Calculations on CH3CH2I* → CH2CH2I* + H* on Rh(111) with 2.5 nm⁻² of preadsorbed N,N'-dimethylacetamidinate (1.57 nm² cell, Me-amd: N,N'-dimethylacetamidinate) with rev-vdW-DF2 (remark: this method missed its lab check on clean surfaces' barriers; a reactant or product has no intact minimum; the clean surface's cell may differ in width) yield a difference in gas-referenced transition-state energy between the covered and clean surfaces (covered − clean) of 1.11 eV.

With rev-vdW-DF2, we obtain for F loss from MoF6* to give MoF5* and F* on the Si-terminated (112) facet of tetragonal-phase MoSi2 already covered by 7.3 F adatoms per nm² (1.24 nm² surface supercell) (remark: this method missed its lab check on clean surfaces' barriers; the surface itself rearranges; the layer rearranges into a higher form than its reference, and a lower one may exist; may include a further rebuilding of the surface; the saddle is mainly another motion than the bond's breaking; the clean surface's value is doubtful) a difference in gas-referenced transition-state energy between the covered and clean surfaces (covered − clean) of 1.63 eV.